Relaxed structures from a DFT study of randomly placed interstitial O atoms in Ni3Al (Pm-3m); 12.0 per 100 lattice sites, begun with parallel moments

They can include metastable forms, forms that only their symmetry keeps from distorting, and reference structures, such as a clean host or a free molecule. Many lattices were held, and may come from another functional. Learned potentials proposed many of the starting structures, and made any amorphous part.

A periodic cell (52 Al and 156 Ni atoms, net moment 0.2 μB), relaxed in PBEsol with the lattice free:
208
Lattice="-0.0013 -10.5534 -7.0359 -0.0002 -7.0361 10.5544 -14.0672 -0.0014 -0.0006" pbc="T T T"
Ni -12.31 -10.555 -5.277
Ni -8.793 -10.554 -5.277
Ni -5.277 -10.554 -5.277
Ni -1.76 -10.554 -5.277
Ni -10.551 -8.796 -5.278
Ni -7.034 -8.795 -5.278
Ni -3.518 -8.795 -5.278
Ni -0.001 -8.794 -5.277
Ni -12.31 -12.314 -3.518
Ni -8.793 -12.313 -3.518
Ni -5.277 -12.313 -3.518
Ni -1.76 -12.313 -3.518
Al -10.552 -10.555 -3.518
Al -7.035 -10.554 -3.518
Al -3.518 -10.554 -3.518
Al -0.001 -10.554 -3.517
Ni -12.31 -8.795 -3.519
Ni -8.793 -8.795 -3.519
Ni -5.276 -8.794 -3.518
Ni -1.76 -8.794 -3.518
Al -10.551 -7.037 -3.519
Al -7.034 -7.036 -3.518
Al -3.518 -7.036 -3.518
Al -0.001 -7.036 -3.518
Ni -12.309 -5.277 -3.519
Ni -8.792 -5.277 -3.518
Ni -5.276 -5.276 -3.518
Ni -1.759 -5.277 -3.518
Ni -10.551 -12.314 -1.76
Ni -7.035 -12.313 -1.76
Ni -3.518 -12.313 -1.759
Ni -0.001 -12.313 -1.759
Ni -12.31 -10.555 -1.76
Ni -8.793 -10.554 -1.76
Ni -5.276 -10.554 -1.76
Ni -1.759 -10.553 -1.759
Ni -10.551 -8.796 -1.76
Ni -7.034 -8.795 -1.76
Ni -3.518 -8.795 -1.76
Ni -0.001 -8.795 -1.759
Ni -12.31 -7.037 -1.76
Ni -8.793 -7.036 -1.76
Ni -5.276 -7.036 -1.76
Ni -1.759 -7.036 -1.759
Ni -10.551 -5.278 -1.76
Ni -7.034 -5.277 -1.759
Ni -3.517 -5.277 -1.759
Ni 0 -5.277 -1.759
Ni -12.31 -3.519 -1.76
Ni -8.792 -3.519 -1.759
Ni -5.275 -3.519 -1.759
Ni -1.759 -3.518 -1.759
Al -10.552 -14.072 0
Al -7.035 -14.072 0.001
Al -3.518 -14.072 0.001
Al -0.002 -14.072 0.001
Ni -12.31 -12.313 0
Ni -8.793 -12.313 0
Ni -5.277 -12.312 0
Ni -1.759 -12.312 0
Al -10.552 -10.554 0
Al -7.035 -10.554 0
Al -3.518 -10.554 0
Al -0.001 -10.554 0
Ni -12.31 -8.796 0
Ni -8.793 -8.795 0
Ni -5.276 -8.795 0
Ni -1.759 -8.795 0
Al -10.552 -7.037 0
Al -7.035 -7.036 0
Al -3.518 -7.036 0
Al -0.001 -7.036 0
Ni -12.31 -5.278 0
Ni -8.793 -5.278 0
Ni -5.276 -5.277 0
Ni -1.759 -5.277 0
Al -10.551 -3.52 0
Al -7.034 -3.519 0
Al -3.517 -3.519 0
Al -0.001 -3.518 0.001
Ni -12.309 -1.76 0
Ni -8.792 -1.76 0
Ni -5.275 -1.76 0
Ni -1.759 -1.759 0
Al -10.551 -0.001 0
Al -7.034 -0.001 0
Al -3.517 -0.001 0
Al 0 0 0.001
Ni -10.551 -15.832 1.759
Ni -7.035 -15.832 1.759
Ni -3.518 -15.831 1.759
Ni -0.001 -15.831 1.759
Ni -12.31 -14.073 1.759
Ni -8.793 -14.072 1.759
Ni -5.277 -14.072 1.759
Ni -1.76 -14.072 1.759
Ni -10.551 -12.313 1.759
Ni -7.035 -12.313 1.759
Ni -3.518 -12.313 1.759
Ni -0.001 -12.313 1.759
Ni -12.31 -10.555 1.759
Ni -8.793 -10.554 1.759
Ni -5.276 -10.554 1.758
Ni -1.759 -10.554 1.759
Ni -10.551 -8.796 1.759
Ni -7.034 -8.795 1.758
Ni -3.517 -8.795 1.759
Ni 0 -8.795 1.759
Ni -12.309 -7.037 1.759
Ni -8.793 -7.037 1.759
Ni -5.276 -7.036 1.759
Ni -1.759 -7.036 1.759
Ni -10.551 -5.278 1.759
Ni -7.034 -5.278 1.759
Ni -3.517 -5.278 1.759
Ni 0 -5.277 1.759
Ni -12.309 -3.52 1.759
Ni -8.792 -3.519 1.759
Ni -5.275 -3.519 1.759
Ni -1.759 -3.519 1.759
Ni -10.55 -1.76 1.759
Ni -7.034 -1.76 1.759
Ni -3.517 -1.76 1.759
Ni 0 -1.759 1.759
Ni -12.31 -15.832 3.518
Ni -8.793 -15.831 3.518
Ni -5.277 -15.831 3.518
Ni -1.76 -15.83 3.518
Al -10.552 -14.073 3.518
Al -7.035 -14.072 3.518
Al -3.519 -14.072 3.518
Al -0.002 -14.071 3.518
Ni -12.31 -12.314 3.518
Ni -8.793 -12.313 3.518
Ni -5.276 -12.312 3.518
Ni -1.76 -12.312 3.518
Al -10.552 -10.554 3.518
Al -7.035 -10.554 3.518
Al -3.518 -10.554 3.518
Al -0.001 -10.554 3.519
Ni -12.31 -8.796 3.518
Ni -8.793 -8.795 3.518
Ni -5.276 -8.795 3.518
Ni -1.759 -8.795 3.518
Al -10.551 -7.037 3.519
Al -7.035 -7.037 3.518
Al -3.517 -7.037 3.519
Al -0.001 -7.036 3.519
Ni -12.309 -5.278 3.518
Ni -8.792 -5.278 3.518
Ni -5.275 -5.277 3.518
Ni -1.759 -5.277 3.519
Al -10.551 -3.519 3.518
Al -7.034 -3.519 3.518
Al -3.517 -3.518 3.519
Al 0 -3.518 3.519
Ni -12.31 -14.073 5.277
Ni -8.793 -14.072 5.277
Ni -5.276 -14.072 5.277
Ni -1.76 -14.072 5.277
Ni -10.551 -12.313 5.276
Ni -7.034 -12.313 5.277
Ni -3.518 -12.313 5.277
Ni -0.001 -12.313 5.277
Ni -12.31 -10.555 5.277
Ni -8.793 -10.554 5.277
Ni -5.276 -10.554 5.277
Ni -1.759 -10.554 5.277
Ni -10.551 -8.796 5.277
Ni -7.034 -8.795 5.277
Ni -3.517 -8.795 5.277
Ni -0.001 -8.795 5.277
Ni -12.309 -7.037 5.277
Ni -8.792 -7.037 5.277
Ni -5.275 -7.037 5.277
Ni -1.759 -7.036 5.277
Ni -10.55 -5.278 5.277
Ni -7.034 -5.278 5.277
Ni -3.517 -5.278 5.277
Ni 0 -5.277 5.278
Ni -12.309 -3.519 5.277
Ni -8.792 -3.519 5.277
Ni -5.275 -3.518 5.277
Ni -1.758 -3.518 5.277
Al -10.551 -10.555 7.037
Al -7.034 -10.554 7.036
Al -3.518 -10.554 7.037
Al -0.001 -10.554 7.037
Ni -12.309 -8.796 7.036
Ni -8.792 -8.796 7.036
Ni -5.276 -8.795 7.036
Ni -1.759 -8.795 7.037
Al -10.551 -7.037 7.037
Al -7.034 -7.037 7.037
Al -3.517 -7.037 7.037
Al -0.001 -7.036 7.037
Ni -12.309 -5.278 7.036
Ni -8.792 -5.278 7.036
Ni -5.275 -5.277 7.036
Ni -1.759 -5.277 7.037
Ni -10.551 -8.797 8.795
Ni -7.034 -8.796 8.795
Ni -3.517 -8.796 8.796
Ni -0.001 -8.795 8.796
Ni -12.309 -7.037 8.795
Ni -8.792 -7.037 8.795
Ni -5.275 -7.037 8.795
Ni -1.759 -7.036 8.796
